First-principles data

formula, symmetry, theory, result
GaLaSe2, P2_1/m, r2SCAN+rVV10, closest Ga–Se contact distance 2.52 Å; closest La–Se contact distance 3.06 Å
As2NSr4, I4/mmm, r2SCAN+rVV10, closest Sr–N contact distance 2.45 Å; closest Sr–As contact distance 3.13 Å
BaCl4LiTl, P2_1/m, r2SCAN+rVV10, closest Li–Cl contact distance 2.28 Å; closest Ba–Cl contact distance 3.05 Å; closest Tl–Cl contact distance 3.10 Å
Ag2CaS4Sb, I-4m2, DFT-r2SCAN, closest Ag–S contact distance 2.70 Å; closest Sb–S contact distance 2.70 Å; closest Ca–S contact distance 2.71 Å
KTl2Sb, Cmcm, r2SCAN+rVV10, closest Tl–Sb contact distance 3.19 Å; closest K–Sb contact distance 3.53 Å
CoGe2Tm, Cmcm, DFT-r2SCAN, closest Co–Ge contact distance 2.22 Å; closest Tm–Ge contact distance 3.05 Å
H9Na2Re, Pnma, DFT-r2SCAN, closest Re–H contact distance 1.66 Å; closest Na–H contact distance 2.36 Å
Ca3InPt8, R3m, DFT-r2SCAN, shortest Pt–Pt distance 2.68 Å; closest Ca–Pt contact distance 3.10 Å; closest Pt–In contact distance 3.14 Å
HfIrZn11, C2/m, DFT-r2SCAN, shortest Zn–Zn distance 2.51 Å; closest Ir–Zn contact distance 2.53 Å; closest Hf–Zn contact distance 3.03 Å
SrIrAlSi2, I-4m2, DFT-r2SCAN, closest Al–Si contact distance 2.48 Å; closest Ir–Si contact distance 2.48 Å; closest Sr–Si contact distance 3.16 Å
LaCu3Ti4O12, Im-3, r2SCAN+U, closest Ti–O contact distance 1.97 Å; closest Cu–O contact distance 2.01 Å; closest La–O contact distance 2.61 Å
Cu3RbS5Y2, Cmcm, DFT-r2SCAN, closest Cu–S contact distance 2.28 Å; closest Y–S contact distance 2.67 Å; closest Rb–S contact distance 3.31 Å
Ag2Au2Ca7, Imm2, DFT-r2SCAN, closest Ca–Au contact distance 3.02 Å; closest Ca–Ag contact distance 3.03 Å
Mg2Ni3Sb3Ta, Cc, DFT-r2SCAN, closest Ta–Ni contact distance 2.47 Å; closest Ni–Sb contact distance 2.56 Å; closest Mg–Ni contact distance 2.63 Å
IrRhRuW, Pmmm, DFT-r2SCAN, closest Rh–Ir contact distance 2.70 Å; closest W–Ru contact distance 2.70 Å
CV3Zr3, Fd-3m, DFT-r2SCAN, closest Zr–C contact distance 2.31 Å; shortest V–V distance 2.61 Å
InNb2Rh2, P4/mbm, DFT-r2SCAN, closest Nb–Rh contact distance 2.67 Å; shortest In–In distance 2.96 Å
Ag3PtY4, Pmm2, DFT-r2SCAN, closest Y–Pt contact distance 2.86 Å; shortest Ag–Ag distance 2.94 Å; closest Pt–Ag contact distance 2.96 Å; closest Y–Ag contact distance 2.98 Å
NdPm2S6Tl3, C2/m, r2SCAN+rVV10, closest Pm–S contact distance 2.83 Å; closest Nd–S contact distance 2.84 Å; closest Tl–S contact distance 3.22 Å
Th2RuPt3Si4, P-4m2, DFT-r2SCAN, closest Pt–Si contact distance 2.43 Å; closest Ru–Si contact distance 2.47 Å; closest Th–Si contact distance 3.19 Å
O7Sr3Tc2, I4/mmm, DFT-r2SCAN, closest Tc–O contact distance 1.97 Å; closest Sr–O contact distance 2.44 Å
C13H14FeO5, P-1, r2SCAN+rVV10, closest H–C contact distance 1.08 Å; closest C–O contact distance 1.15 Å; shortest C–C distance 1.41 Å; closest Fe–C contact distance 1.76 Å
MgGa3, Pm-3m, DFT-r2SCAN, closest Mg–Ga contact distance 2.93 Å
Cu5ZnP, P4/mmm, DFT-r2SCAN, closest Cu–P contact distance 2.32 Å; shortest Cu–Cu distance 2.56 Å; closest Cu–Zn contact distance 2.56 Å
FeRh9Ta2, P4/mmm, DFT-r2SCAN, closest Fe–Rh contact distance 2.69 Å; shortest Rh–Rh distance 2.69 Å; closest Ta–Rh contact distance 2.70 Å
F3FeO, P-1, r2SCAN+U+rVV10, shortest O–O distance 1.21 Å; closest Fe–F contact distance 1.92 Å
Li4FeN2 (lithium nitridoferrate(II)), P-1, DFT-r2SCAN, closest Fe–N contact distance 1.77 Å; closest Li–N contact distance 1.95 Å
Co5MnTi4, P4/mmm, DFT-r2SCAN, closest Ti–Co contact distance 2.52 Å; closest Mn–Co contact distance 2.56 Å
AlCuNiZn, F-43m, DFT-r2SCAN, closest Cu–Zn contact distance 2.51 Å; closest Ni–Al contact distance 2.51 Å; closest Ni–Zn contact distance 2.51 Å
In7SiSr2, P-4m2, DFT-r2SCAN, shortest In–In distance 2.79 Å; closest In–Si contact distance 2.85 Å; closest Sr–In contact distance 3.69 Å
C2H5CuINS, P31c, r2SCAN+rVV10, closest N–H contact distance 1.02 Å; closest H–C contact distance 1.09 Å; closest N–C contact distance 1.31 Å; closest C–S contact distance 1.70 Å; closest Cu–S contact distance 2.23 Å; closest Cu–I contact distance 2.66 Å
Na4Ce3ThS8, R-3m, DFT-r2SCAN, closest Th–S contact distance 2.82 Å; closest Ce–S contact distance 2.87 Å; closest Na–S contact distance 2.94 Å